Crystal & System & Method & Result \\
\hline
the transition state of the gas-phase oxygen transfer IrCl3 + N2O → IrOCl3 + N2 & triplet path & ωB97X-D3(BJ) & N···O separation in the bond undergoing cleavage 1.57 Å; MBO of the breaking N–O bond 0.61; r(Ir–O) for the bond being formed 1.87 Å; Mayer bond order of the incipient Ir···O bond 0.98 \\
transition state of the gas-phase oxygen transfer Ru(CH3)Cp(CO) + N2O → RuO(CH3)Cp(CO) + N2 & step 1 of 2 on the triplet surface & ωB97X-D3(BJ) & r_N–O (bond cleaved in the reaction) 1.28 Å; N–O Mayer BO (bond cleaved in the reaction) 1.23; d(Ru–O) for the bond formed by the reaction 2.41 Å; Mayer bond order of the Ru–O bond formed in the reaction 0.33 \\